Simulation summary

DFT (r2SCAN) gives ordered Mg0.5Zn0.5 (space group Pmma, No. 51) a min. optical phonon freq. at Γ (imag. as negative) of 86.36 cm^-1.